Calculated properties

Formula, Case, Theory, Remark, Result
the reaction CH3NH* → CH2NH* + H* on Mo(110), -, rev-vdW-DF2, this method missed its lab check, activation barrier relative to the adsorbed reactant 0.64 eV
HCOOH* → CHOH* + O* on Ru(0001) already carrying 5.9 × 10¹⁴ CO/cm², surface cell area 1.02 nm², rev-vdW-DF2, this method missed its lab check on clean surfaces' barriers, "activation barrier relative to the adsorbed reactant 0.96 eV; change in transition-state energy from the clean surface, with both energies relative to the gas 0.17 eV"